[r2SCAN meta-GGA] Ho3Ni6Ge2 (Im-3m): average volume per atom = 15.2 Å3/atom
[r2SCAN meta-GGA] SnGeSi2 (I-42d): density ρ = 4.26 g/cm3, energy relative to competing phases = 99 meV/atom, E_coh = 4.02 eV per atom
[RPBE] SrLaPTe (R3m), (11-20) slab (remark: on (11−20), next to La, P and Sr): DFT-RPBE energy of side-by-side H2 dissociation products = -0.29 eV
[r2SCAN meta-GGA] TaVC2 (I41/amd), interstitial H: interstitial hydrogen binding energy = -1.45 eV, partial atomic volume of a single added H atom = 3.8 Å3, Δμ_tot of the cell upon incorporation of a single H atom = 0.05 Bohr magnetons
[HSE06 hybrid DFT] WSi2N4 (P6_3/mmc): calculated smallest valence-to-conduction band separation at the same k-point = 3.35 eV, calculated Eg (with SOC) = 2.93 eV
[r2SCAN meta-GGA] Y12Hf11WN24 (P-3m1) (remark: the magnetic order is undecided): maximum magnetic moment on an individual atom = 0.23 Bohr magnetons, Js = 0.01 T, absolute spin polarisation at the Fermi level = 9 %, magnetic energy difference ΔE = E_other − EFM (lowest-energy other order) = -1 meV per magnetic atom
[HSE06 hybrid DFT] YInO3 (P63cm): calculated smallest valence-to-conduction band separation at the same k-point = 3.87 eV
[r2SCAN meta-GGA] TiTa2Fe2CoAs3 (Imm2): density ρ = 9.98 g/cm3, energy relative to competing phases = 49 meV/atom, E_coh = 5.33 eV per atom
[DFT (PBEsol)] CaRh3Ga2 (P6/mmm), (21-30) slab: E_vac − EF = 3.80 eV
[r2SCAN meta-GGA] Mo4MnSiB2 (I4/mcm): B0 = 265 GPa
[r2SCAN+rVV10] SiC2H3F3 (Pma2): EST (hole) = 0.73 eV, self-trapped hole (STH) level above Ev = 1.83 eV, hole hopping activation energy Ea = 0.13 eV
[r2SCAN meta-GGA] MnAs2 (Pnnm): average volume per atom = 18.5 Å3/atom
[r2SCAN meta-GGA] Zr2TaWC4 (R-3m): B0 = 294 GPa
[HSEsol] Ga15PbSnSb15 (Cm): average volume per atom = 28.6 Å3/atom
[r2SCAN+rVV10] Li2AgAs (Pnma): average volume per atom = 17.6 Å3/atom
[r2SCAN+rVV10] HgZnBeTe3 (C222_1): average volume per atom = 27.9 Å3/atom
[HSE06 hybrid DFT] Ca5Ga6O14 (Cm): calculated smallest valence-to-conduction band separation at the same k-point = 4.82 eV
[r2SCAN+rVV10] V5Te4 (C2/m): maximum magnetic moment on an individual atom = 2.21 Bohr magnetons, Js = 0.00 T, absolute spin polarisation at the Fermi level = 0.00 %
[phonons alone in PBEsol, at 300 K] Hf6Ta3Sn4C6 (P-3m1): electron λ_mfp(300 K) = 7.8 nm
[r2SCAN meta-GGA] InRe3N6 (P6_322): B0 = 199 GPa
[r2SCAN meta-GGA] Hf6W3Mo2Re6Zn (C2): magnetization M = 0.00 Bohr magnetons per atom
[r2SCAN meta-GGA] Ti2Ir2PtZn (Cmmm): B0 = 228 GPa
[r2SCAN meta-GGA] Ni6As5Te3 (P-3m1): enthalpy of formation = -0.24 eV per atom
[r2SCAN+rVV10] Na2ZnSiSe4 (I-42m): density ρ = 4.26 g/cm3, energy relative to competing phases = 25 meV/atom, E_coh = 3.38 eV per atom